Calculated properties

DFT-LDA gives Ba2CdH6 in Fm-3m, #225 a density of 5.23 g/cm³. r2SCAN meta-GGA predicts that CsY3S4 in R-3m, #166 has a density of 4.41 g/cm³, an energy above competing phases of 10 meV/atom, a cohesive energy of 5.30 eV/atom and a states at Fermi level of 0.34 per eV per atom. r2SCAN meta-GGA predicts that Cd3Si8C8 in P3m1, #156 has a density of 4.75 g/cm³, an energy above competing phases of 23 meV/atom, a cohesive energy of 5.57 eV/atom and a states at Fermi level of 0.05 per eV per atom. r2SCAN meta-GGA gives TbPd2P2 in I4/mmm, #139 a density of 8.75 g/cm³, an energy above competing phases of 22 meV/atom and a states at Fermi level of 0.23 per eV per atom. r2SCAN meta-GGA predicts that WMo2Tc in Fm-3m has a density of 12.77 g/cm³, a cohesive energy of 6.31 eV/atom and a states at Fermi level of 0.977 per eV per atom. r²SCAN+rVV10 predicts that BaAl2TeI6 in Cc has a density of 4.24 g/cm³, an energy above competing phases of 37 meV/atom and a cohesive energy of 3.19 eV/atom. r²SCAN+rVV10 predicts that Y4IrI5 in C2/m has a density of 5.80 g/cm³, an energy above competing phases of 5 meV/atom, a cohesive energy of 4.60 eV/atom and a states at Fermi level of 0.29 per eV per atom. r²SCAN+rVV10 gives LiBeB4N5 in Cmcm, #63 a density of 2.16 g/cm³ and a cohesive energy of 6.26 eV/atom. r2SCAN meta-GGA gives Al3PS3 in Pm, #6 a density of 2.31 g/cm³, an energy above competing phases of 21 meV/atom and a cohesive energy of 4.37 eV/atom. DFT (PBEsol) predicts that Ba2ZnBi2 in Ibam, #72 has a density of 6.92 g/cm³. r2SCAN meta-GGA predicts that CuAlSeS in I212121 has a density of 4.20 g/cm³, an energy above competing phases of 9 meV/atom and a cohesive energy of 4.10 eV/atom. r2SCAN meta-GGA gives OsP4 in C2/m, #12 a density of 5.68 g/cm³, an energy above competing phases of 486 meV/atom, a cohesive energy of 4.31 eV/atom and a states at Fermi level of 0.10 per eV per atom. When OsP4 (r (CdP4 type), P21/c) is measured, the density is 6.78 g/cm³ (298 K, X-ray density). r2SCAN meta-GGA predicts that LaNi4Sn2 in I4/mcm, #140 has a density of 8.66 g/cm³, an energy above competing phases of 8 meV/atom, a cohesive energy of 4.56 eV/atom and a states at Fermi level of 0.56 per eV per atom. r²SCAN+rVV10 predicts that Na2NiO2 in Immm, #71 has a density of 3.79 g/cm³, an energy above competing phases of 8 meV/atom and a cohesive energy of 3.98 eV/atom. r²SCAN+rVV10 gives Lu2BiO2 in I4/mmm, #139 a density of 10.49 g/cm³, an energy above competing phases of -59 meV/atom, a cohesive energy of 6.40 eV/atom and a states at Fermi level of 0.11 per eV per atom. r2SCAN meta-GGA gives Li2BeSiS4 in I-4, #82 a density of 2.09 g/cm³, an energy above competing phases of -12 meV/atom and a cohesive energy of 4.15 eV/atom.